Computed values

Q: What does LDA give for Sc2BN3 (space group P63mc)?
A: The computed smallest direct gap is 2.558 eV.

Task: estimate the PET-MAD-S 1.6 (machine-learned potential) result for monoclinic Al2InN3 (space group No. 9) (+0.75% (010) biaxial strain).
Answer: energy relative to the unstrained cell 1.431 meV/atom and mean in-plane stress, positive in tension 2.571 GPa